DFT results

Formula, Space group, Case, Functional, Result
FeSn8, #189, -, DFT-PBEsol, N(E) within ~0.2 eV of EF 0.647 states/eV per atom
Ni4Au2Ag3, #12, -, DFT-HSE06, N(E) within ~0.2 eV of EF 0.265 states/eV per atom; spin polarization near EF -10.12 %; largest single-site spin moment (m_max) 1.031 μ_B
ZrTi3Si3Ge, #6, sheared by +1.8% between the [100] and [010] axes, vdW-DF3-opt1, N(E) within ~0.2 eV of EF 0.391 states/eV per atom
HfRh4Ag2Si, #123, constrained to the HfRh4Zn2Si lattice, WC, N(E) within ~0.2 eV of EF 0.566 states/eV per atom
MgHg2ZnO4, Pmm2, -, rev-vdW-DF2, N(E) within ~0.2 eV of EF 0.131 states/eV per atom
Co3Ni2Cu, #12, -, DFT-r2SCAN, N(E) within ~0.2 eV of EF 0.820 states/eV per atom; spin polarization near EF -65.61 %; largest single-site spin moment (m_max) 1.893 μ_B
LaRuSnSi, #11, constrained to the LaRuGeSi lattice, DFT-r2SCAN, N(E) within ~0.2 eV of EF 0.353 states/eV per atom; G_Hill 67.94 GPa; Young's modulus (Voigt–Reuss–Hill average) 179.2 GPa; Voigt-Reuss-Hill Poisson ratio ν_VRH 0.319; longitudinal acoustic velocity (polycrystalline average) 5.596 km s⁻¹; polycrystalline shear wave velocity 2.888 km s⁻¹
ScAuHg, #123, -, HSE12s, N(E) within ~0.2 eV of EF 0.358 states/eV per atom